Simulation summary

Within r2SCAN+rVV10, CoCsO$_{6}$Ti$_{2}$ (space group C2/m, #12) is found to have a volume of 13.7 Å³/atom.
AlNaSSe (space group Cc, #9) was studied in DD-r2SCANH with spin-orbit coupling, where its calculated band gap equals 5.13 eV.
GaSSi (space group R$\bar{3}$m, #166) was studied in DD-RSH-CAM with spin-orbit coupling, where its calculated band gap equals 2.03 eV.
Li4Ag2PbSi (space group R-3m) was studied in r2SCAN+rVV10, where its net magnetic moment equals 0.00 μB/atom.
Be$_{2}$LiO$_{2}$ (space group R$\bar{3}$m, #166) was studied in r2SCAN+rVV10, where its formation energy equals -2.14 eV/atom.
LuIn4P5S20 (space group C2) was studied in r2SCAN+rVV10, for one domain at 0 K, where its size of the longitudinal piezoelectric coefficient d along c equals 0.0 pC/N.
WI2F6 (space group Fmm2) was studied in optB86b-vdW, where its density equals 4.71 g/cm³, its energy above competing phases equals 26 meV/atom and its states at Fermi level equals 0.16 per eV per atom.
Within r2SCAN+rVV10, B$_{2}$C$_{2}$Y (space group P4/mbm, #127) is found to have a highest plasma frequency of any direction of 5.26 eV and a difference between the highest and the lowest plasma frequency of 0.02 eV.
O$_{4}$PtS (space group P4$_{2}$/m, #84) was studied in hybrid DFT (HSE06), where its calculated band gap equals 4.11 eV.
Within DFT (r2SCAN), Ag$_{2}$GaISe$_{2}$ (space group Cc, #9) is found to have an electronic permittivity by r2SCAN of 6.59.
Cu$_{2}$Se$_{4}$SiZn (space group Pmn2$_{1}$, #31) was studied in DFT (r2SCAN), where its formation energy equals -0.49 eV/atom.
Br$_{2}$LaO (space group C2/m, #12) was studied in r2SCAN+rVV10 with independent particles and HSE06's gap, at 589 nm, where its birefringence at 589 nm, if that lies below the direct gap equals 0.704 and its refractive index at 589 nm, if that lies below the direct gap equals 2.22.
Within DFT (r2SCAN), CsF$_{2}$Rb (space group Pmmn, #59) is found to have a net magnetic moment of 0.00 μB/atom.
LaRhPb (space group P-62m) was studied in DFT (r2SCAN), where its density equals 10.35 g/cm³, its energy above competing phases equals -41 meV/atom, its cohesive energy equals 4.83 eV/atom and its states at Fermi level equals 0.95 per eV per atom.
KAgSc2O4 (space group P-3m1) was studied in an optimally tuned hybrid with spin-orbit coupling, where its calculated band gap equals 4.95 eV.
Within DFT (r2SCAN), Ni$_{3}$Zn$_{2}$ (space group I4/mmm, #139) is found to have a volume of 11.3 Å³/atom.
Mg$_{2}$Sn$_{2}$Sr (space group I4/mmm, #139) was studied in DFT (r2SCAN), where its net magnetic moment equals 0.00 μB/atom.
Within DFT (r2SCAN), Be$_{2}$CuTi (space group R$\bar{3}$m, #166) is found to have a calculated band gap of 0.00 eV.
Li$_{2}$SbTe$_{5}$ (space group P4/mmm, #123) (wavelength: 800, thickness: 10) was studied in DFT (PBEsol), where its redness a* equals -1, its yellowness b* equals 5, its chroma C* equals 5, its share of sunlight that a flat surface absorbs equals 23 %, its transmittance of daylight through a film 10 nm thick equals 40 % and its width of the hyperbolic range of photon energy equals 0.00 eV.
Within hybrid DFT (HSE06), NiP$_{4}$Pt (space group P2$_{1}$/c, #14) is found to have a calculated band gap of 0.26 eV.
Within r2SCAN+rVV10, Bi$_{2}$CsPt$_{2}$ (space group I4/mmm, #139) is found to have a width of the clear window above the lowest plasmon of 0.00 eV, a width of the hyperbolic range of photon energy of 0.25 eV, a chroma C* of 12, a lightness L* of 73, a redness a* of -10 and a yellowness b* of 6.
Within DFT (r2SCAN), KPdSn (space group P4/nmm) is found to have a net magnetic moment of 0.00 μB/atom.
Within DFT (r2SCAN), double perovskite Ba$_{2}$O$_{6}$ScTa is found to have a formation energy of -3.50 eV/atom.
Within G0W0@r2SCAN, Sr3As10P4 (space group P21/c) (start: r²SCAN) is found to have a least direct gap by G0W0 from r2SCAN of 2.07 eV and an excess of the least direct gap over the band gap by G0W0 from r2SCAN of 0.03 eV.